Compound & Theory & Remark & Binding energy of the free neutral atom to the sheet (positive if bound) [eV] \\
\hline
an adatom of F on free-standing monolayer WS2 (2H) under 4% biaxial tension & rev-vdW-DF2 & not checked against measurements & 1.72 \\